First-principles data

Within GGA-PBEsol, the band of the bend of OH bonded to Si (mixed with the Si-O stretch of OH bonded to Si; motion of the slab's own bonds; 4 modes per cell) at the reacting site before the step O-H* + RuCpEt(CO)2 → O-Ru(C5H5)(CO)2* + C2H6 on OH-terminated α-cristobalite SiO$_{2}$(101) with 4.9 single Si-OH groups per nm² (1.6 nm² supercell) (remark: such values missed their lab check in r2SCAN+rVV10) is found to have an intensity-weighted average harmonic wavenumber of 992 1/cm. The band of the bend of CH bonded to two C and Ru (mixed with the C-C stretch of CH bonded to two C and Ru; the 3rd highest in wavenumber of 5 such; 2 modes per cell) at the reacting site after the step O-H* + RuCp2 → O-Ru(C5H5)* + CpH on hydroxylated α-Al$_{2}$O$_{3}$(0001) with a bridging OH density of 15.3 nm⁻² (1.4 nm² supercell) was studied in rev-vdW-DF2 (remark: such values missed their lab check in r2SCAN+rVV10; the product may have lower forms), where its intensity-weighted average harmonic wavenumber equals 970 1/cm.